Simulation summary

crystal & symmetry & functional & remark & result \\
\hline
ScSi/Ga$_{2}$AsP(001) contact & - & r2SCAN meta-GGA & - & interface energy 0.204 J/m² \\
bcc Mo(110)/rhombohedral RbNdO$_{2}$(10$\bar{1}$4) & - & r2SCAN+rVV10 & this method failed a lab check: work of separation & work of separation 1.17 J/m² \\
BaAs$_{2}$P & C2/m, monoclinic & HSE06 hybrid DFT & - & assured density-of-states mass of the holes in HSE06 1.05 mₑ \\
rhombohedral Y$_{2}$C(10$\bar{1}$4)/tetragonal BiOF(001) & - & r2SCAN+rVV10 & - & shortest distance across 2.22 Å; interface dipole -0.143 eV \\
Ru(0001)/rutile-type SnO$_{2}$(110) interface & - & r2SCAN+rVV10 & this method failed a lab check: a work of adhesion's change between two substrates & work of separation 2.15 J/m²; work of adhesion (at most twice the metal's surface energy) 2.15 J/m²; contact angle 110 degrees \\
monoclinic V$_{2}$O$_{5}$(001)/trigonal Li$_{2}$CeN$_{2}$(0001) & - & r2SCAN+rVV10 & - & work of separation 1.27 J/m²; shortest distance across 2.01 Å; interface dipole 4.57 eV \\
hexagonal Ti(10$\bar{1}$1)/rocksaline MgMoN$_{2}$(10$\bar{1}$0), fit 2 & - & r2SCAN+rVV10 & this method failed a lab check: work of separation & work of separation 3.86 J/m² \\
L12 HfIr$_{3}$(111)/rhombohedral MoS$_{2}$(0001) & - & r2SCAN+rVV10 & this method failed a lab check: work of separation & work of separation 1.89 J/m² \\
tetragonal TiAlN$_{2}$(001) [rock salt (100)]/hexagonal Mg(0001), fit 2 & - & r2SCAN+rVV10 & - & work of separation 1.39 J/m²; shortest distance across 2.37 Å; contact potential -2.19 eV \\
P6/mmm YB2(11-20) on P63mc CdSe(10-10) & - & r2SCAN+rVV10 & this method failed a lab check: work of separation & work of separation 1.50 J/m² \\
cubic TiC(100)/orthorhombic CaTiO$_{3}$(001) & - & r2SCAN+rVV10 with HSE06 band edges & this method failed a lab check: a barrier's change between two metals on one substrate & electron barrier 0.419 eV; hole barrier 3.51 eV \\
RuAl(110)/HfO$_{2}$(001) (tetragonal zirconia type) interface & - & r2SCAN+rVV10 & - & spacing 1.71 Å \\
P21/c NdS2(100) on Fm-3m GeTe(100) & - & r2SCAN+rVV10 & - & work of separation 0.932 J/m²; shortest distance across 2.53 Å; interface dipole 0.241 eV \\
I4/mmm In(110) on Fd-3m HfMo2(100) & - & r2SCAN+rVV10 & - & work of separation 3.33 J/m²; shortest distance across 2.86 Å; contact potential 0.321 eV \\
Sb/ZnTe(110) contact & - & r2SCAN meta-GGA & - & interface energy 0.533 J/m² \\
cubic Fe$_{4}$N(100)/hexagonal Pm(0001) & - & r2SCAN+rVV10 & - & work of separation 3.08 J/m²; shortest distance across 2.74 Å; contact potential 1.16 eV \\